Computed values

## Ba2Sr3As4 (P21/c), N on As's site, site 4e at 0.4 0.53 0.68, in the growth that favours it most
r²SCAN+rVV10 with HSE06 band edges results
remark: further charges may be stable
defect formation energy ΔH_D,q (q = +4, E_F = E_V): 2.46 eV
defect formation energy ΔH_D,q (q = +2, E_F = E_V): 1.66 eV
defect formation energy ΔH_D,q (q = 0, E_F = E_V): 1.68 eV

## chalcopyrite copper gallium disulfide (I-42d), interstitial H atom (H_i), growth conditions most conducive to defect formation
r²SCAN with HSE06 band edges results
remark: further charges may be stable
defect formation energy ΔH_D,q (q = +1, E_F = E_V): 0.98 eV
defect formation energy ΔH_D,q (q = 0, E_F = E_V): 2.34 eV
defect formation energy ΔH_D,q (q = -1, E_F = E_V): 3.52 eV